Computed values

r²SCAN predicts that Nb2Ti3HfN6 (No. 156) (external pressure of 4 GPa) has a calculated band gap of 0.0 eV.
PBEsol gives In2PBi (No. 160) (-0.8% [11-20] uniaxial strain) a calculated band gap of 0.0 eV.
mBJ predicts that ZrPbSr2O6 (No. 123) has a calculated band gap of 1.5 eV.
PBEsol predicts that NiCoFe14 (No. 65) (+1% isotropic strain within the (001) plane) has a calculated band gap of 0.0 eV.
LDA gives ZrHf3O8 (No. 25) (+1% strain along the [001] axis, no transverse cell relaxation) a calculated band gap of 4.3 eV.
HSE06@PBE predicts that WS2 (No. 194) (ε_biax = +3% in the (0001) plane, all other strains zero) has a calculated band gap of 1.2 eV. Measurements on unstrained WS2 (P63/mmc) find a band gap of 1.3 eV (approximate).
PBEsol predicts that AlY3N4 (No. 65) (Cmmm-ordered) has a calculated band gap of 0.3 eV.
PBEsol predicts that Pb5S3Te2 (No. 166) (+0.8% isotropic strain within the (0001) plane) has a calculated band gap of 0.4 eV.
GW (G₀W₀@PBE) predicts that GaScN2 (No. 156) (+2% isotropic strain within the (11-20) plane) has a calculated band gap of 2.8 eV.
r2SCAN+D3(BJ) gives TaWS2Te2 (P-6m2) a calculated band gap of 0.0 eV.
LDA predicts that PbSnTe2 (No. 31) has a calculated band gap of 0.3 eV.
r2SCAN+rVV10 gives Zn2MnS3 (No. 119) a calculated band gap of 2.7 eV.
HSE06@PBE gives SnSi2O6 (No. 21) a calculated band gap of 5.1 eV.
r²SCAN predicts that a sheet of Bi2Sb2SeS3Te2 has a calculated band gap of 1.4 eV.
r²SCAN gives KNbO3 (P4mm) (-1.5% uniaxial strain along [110]) a calculated band gap of 2.0 eV.
r2SCAN0 gives AlBN2 (No. 38) (external pressure of 4 GPa) a calculated band gap of 4.3 eV.